DFT results

hydroxyl-covered (-111) face of monoclinic-phase HfO2 with 2.3 singly coordinated and 2.3 bridging OH species per nm², reaction Ru(tmm)(CO)3 → RuC7H6O3* (in which the surface's O-H bond parts; Ru(tmm)(CO)3 = tricarbonyl(trimethylenemethane)ruthenium) at a full inhibitor layer of (dimethylamino)trimethylsilane (bound by SiMe3(NMe2) + H* → SiC3H9* + C2H7N; 3.1 per nm²), 1.31 nm² periodic slab, gas held at 10 Pa by transition-state theory on optB88-vdW//r2SCAN+rVV10 (remark: not checked against measurements; a higher saddle may lie on the way; other bonds change too; the product can fall back, so it assumes a further step that takes 1 s; with estimated vibrations) -> log10 of the net rate per site in s⁻¹ at 150 °C, for this reaction in the absence of competing ones -49.8, log10 of the net rate per site in s⁻¹ at 250 °C, for this reaction in the absence of competing ones -43.2, log10 of the net rate per site in s⁻¹ at 350 °C, for this reaction in the absence of competing ones -38.7
α-cristobalite SiO2(101) slab terminated with NH2 at 4.9 groups/nm², reaction Ru(tmm)(CO)3 → Ru(tmm)(CO)2* + CO (Ru(tmm)(CO)3 = tricarbonyl(trimethylenemethane)ruthenium), surface cell area 1.63 nm² by optB88-vdW//r2SCAN+rVV10 (remark: r2SCAN+rVV10 missed its lab check on barriers; a lower path may exist; the slab has a lower form; the surface is metastable, as it has a lower form) -> Ea from the adsorbed state 1.48 eV, ΔETS (vs. separated reactants) 0.79 eV
pristine TiN(100), MoO2Cl2 adsorbed on a full inhibitor layer of butylamine (bound by BuNH2 → C4H10N* + ½ H2; 5.6 per nm²), less one molecule per cell,, 1.78 nm² periodic slab, gas held at 10 Pa by transition-state theory on optB88-vdW//r2SCAN+rVV10 (remark: not checked against measurements; with estimated vibrations) -> log10(equilibrium coverage) of the molecularly adsorbed species at 400 °C, as a fraction of sites and with reactions neglected 0.0
clean W(110) surface, WOCl4 adsorbed on a full inhibitor layer of (dimethylamino)trimethylsilane (bound by SiMe3(NMe2) → SiC5H14N* + ½ H2; 2.0 per nm²), less one molecule per cell,, surface cell area 1.48 nm² by r2SCAN+rVV10 -> d_min(O_molecule–W_surface) 2.01 Å, smallest adsorbate–substrate W–W separation 2.58 Å, precursor W height above the top non-hydrogen atom of the undisturbed layer -2.6 Å, net Bader charge of the adsorbed molecule -2.30 e
clean Cu(111) surface, reaction Ru(EtCp)2 → C14H17Ru* + H* (by C-H scission; Ru(EtCp)2 = bis(ethylcyclopentadienyl)ruthenium) at a full inhibitor layer of butyl(dimethylamino)dimethylsilane (bound by SiMe2(nBu)(NMe2) → SiC8H20N* + ½ H2; 1.3 per nm²), surface cell area 1.48 nm² by r2SCAN+rVV10 (remark: an unconfirmed saddle) -> Bader charge on the reacting Cu atom in the transition state 0.15 e, Bader charge on the reacting C atom in the transition state -0.29 e, Bader charge on the reacting H atom in the transition state -0.06 e
native oxide of molybdenum, modeled as amorphous MoO3 with 4.1 OH per nm², reaction O-[C3H9Si]* + MoCl5 → O-MoCl4* + [C3H9Si]Cl at a full inhibitor layer of (dimethylamino)trimethylsilane (bound by SiMe3(NMe2) + H* → SiC3H9* + C2H7N; 2.7 per nm²), less one molecule per cell,, surface cell area 1.46 nm² by optB88-vdW//r2SCAN+rVV10 (remark: not checked against measurements; a product has no bond to the surface, and might desorb; a surface atom is drawn up, over an unknown barrier; its electronic state is in doubt; may be too low, as electrons probably enter the slab's coarsely sampled conduction band; one patch of a glass that a learned potential made; other bonds change too) -> ΔE_rxn (separated reactants → adsorbed products) -0.19 eV, reaction energy between isolated reactants and isolated products 0.45 eV
bare Ru(0001), reaction imidazole → N2C3H3* + H* (by N-H scission), 1.01 nm² cell by r2SCAN+rVV10 (remark: not checked against measurements) -> ΔE_rxn (separated reactants → adsorbed products) -2.39 eV
β-Si3N4(0001) with 6.0 OH and 6.0 NH per nm², carrying the product of O-H* + Mo(NtBu)2(NMe2)2 → O-Mo(NtBu)2(NMe2)* + HNMe2, H2 adsorbed, surface cell area 1.50 nm² by transition-state theory on optB88-vdW//r2SCAN+rVV10 (remark: not checked against measurements; the precursor's own reaction is doubtful; the slab has a lower form) -> lg(k_des/s⁻¹), molecular desorption, T = 150 °C 12.6, lg(k_des/s⁻¹), molecular desorption, T = 250 °C 12.7, lg(k_des/s⁻¹), molecular desorption, T = 350 °C 12.7, lg(k_des/s⁻¹), molecular desorption, T = 450 °C 12.7
bare amorphous Al2O3 surface, reaction Ru(PhEt)(Et-chd) → Ru(PhEt)* + Et-chd (Ru(PhEt)(Et-chd) = (1-ethyl-1,4-cyclohexadiene)(ethylbenzene)ruthenium), surface cell area 1.11 nm² by optB88-vdW//r2SCAN+rVV10 (remark: not checked against measurements; one patch of a glass that a learned potential made) -> ΔE_rxn (separated reactants → adsorbed products) -1.00 eV, reaction energy between isolated reactants and isolated products 0.17 eV, desorption energy E_des of the gas-phase product 1.17 eV